Compound	Symmetry	Case	Functional	Remark	Result
intermetallic AuAl₂	Fm-3m	P interstitial defect, most stable site, P takes a site of Au and pushes that atom out, P next to 8 Al, host Au displaced off the lattice sites	r²SCAN	rough, from a coarse k-mesh	relaxation volume 6.2 Å³
Ga dangling bond (back-bonds to two As and one O) near Al₂O₃ on In₀.₅Ga₀.₅As(001) with a cation-terminated surface	-	0.5 Å into the In0.5Ga0.5As from interface 2, the lower cation-terminated (001) face of In0.5Ga0.5As against Al2O3, total charge 0, reaction: Ga-H + NH3 → Ga-NH2 + H2	r²SCAN+rVV10	one path at one site in one model; not checked against measurements	forward activation energy 1.42 eV; E_TS − E_FS 1.21 eV; energy of reaction (final minus initial state) 0.22 eV